First-principles data

## interstitial O near the interface of SiO2 on Si0.75Ge0.25(001) strained to Si, 0.8 Å into the Si0.75Ge0.25 from interface 2, bonded to 2 Si at charge 0, bonded to 2 Si at charge -2
r2SCAN results
remark: one site in one model; shallow levels aren't counted
q (E_VBM ≤ E_F ≤ E_CBM, Si0.75Ge0.25): 0.00 e